Calculated properties

formula  case  functional  remark  result
amorphous Si3N4 with 4.3 NH2 and 4.3 NH per nm²  reaction N-H* + Ru(tmm)(CO)3 → N-Ru(CO)3(tmm·H)* (Ru(tmm)(CO)3 = tricarbonyl(trimethylenemethane)ruthenium) at a full inhibitor layer of butanal (bound by butanal → C4H8O*; 0.9 per nm²), 1.16 nm² cell, gas at 10 Pa  transition-state theory on optB88-vdW//r2SCAN+rVV10  not checked against measurements; from a constrained structure, not a true saddle; its edge-sharing tetrahedra may be unusually reactive; one patch of a glass that a learned potential made; the slab has a lower form; the true top may be higher; with estimated vibrations  Arrhenius activation energy of the surface reaction starting from the adsorbed state at 250 °C 0.89 eV; log10 of the forward rate constant from the adsorbed state (s⁻¹) at 250 °C 4.6; log10 of the back-reaction rate constant in s⁻¹ at 250 °C 7.6; log10(r_fwd / s⁻¹) per site at 250 °C, reverse reaction neglected -1.1
clean Mo(110)  reaction phenol → OPh* + H* (by O-H scission), 1.12 nm² supercell, gas pressure 10 Pa  transition-state theory on optB88-vdW//r2SCAN+rVV10  r2SCAN+rVV10 missed its lab check on sticking probabilities  Arrhenius activation energy of the surface reaction starting from the adsorbed state at 250 °C 0.21 eV; log10 of the forward rate constant from the adsorbed state (s⁻¹) at 250 °C 10.8; log10 of the back-reaction rate constant in s⁻¹ at 250 °C -0.9; log10 of the fraction of impinging molecules that react at 250 °C 0.0
amorphous SiO2 with 4.1 OH per nm²  reaction O-H* + HfCp(NMe2)3 → O-Hf(C5H5)(NMe2)2* + HNMe2 (HfCp(NMe2)3 = (cyclopentadienyl)tris(dimethylamido)hafnium) at a full inhibitor layer of trimethoxy(phenyl)silane (bound by SiPh(OMe)3 + H* → SiC8H11O2* + CH4O; 2.1 per nm²), 1.45 nm² cell, gas at 10 Pa  transition-state theory on r2SCAN+rVV10  not checked against measurements; an unconfirmed saddle; one patch of a glass that a learned potential made; the slab has a lower form; with estimated vibrations  Arrhenius activation energy of the surface reaction starting from the adsorbed state at 250 °C 0.98 eV; log10 of the forward prefactor in s⁻¹ at 250 °C, with the adsorbed state as the initial state 8.6; log10 of the forward rate constant from the adsorbed state (s⁻¹) at 250 °C -0.8; log10 of the back-reaction rate constant in s⁻¹ at 250 °C 9.7; log10 of the fraction of impinging molecules that react at 250 °C -13.5
clean Ru(0001)  reaction C2H3O2* + H2 → AcOH + H* at a full inhibitor layer of acetic acid (bound by AcOH → C2H3O2* + ½ H2; 7.6 per nm²), 1.57 nm² supercell, gas pressure 10 Pa  transition-state theory on r2SCAN+rVV10  this method missed its lab check on layers' densities and losses; includes a rearrangement of the surface  Arrhenius activation energy of the surface reaction starting from the adsorbed state at 250 °C 1.38 eV; log10 of the forward prefactor in s⁻¹ at 250 °C, with the adsorbed state as the initial state 12.9; log10 of the forward rate constant from the adsorbed state (s⁻¹) at 250 °C -0.4